crystal, system, theory, remark, passivation reaction energy (negative if exothermic) exchanging atoms with graphite and H2 molecules (Fermi level at mid-gap of Si) [eV], "CH4 passivation energy E_pass with 1/2 H2 evolved (E_F = E_v + E_g/2 of Si, exothermic if negative) [eV]"
an N dangling bond (backed by two Si) with added CH3 near the interface of Si4O5N2 on Si(001), 4.5 Å into the amorphous Si4O5N2 from interface 2, DFT (r2SCAN), "one site in one model; the site was built around H, so may be tight; a lower structure may be missing; not checked against measurements", -1.40, -0.16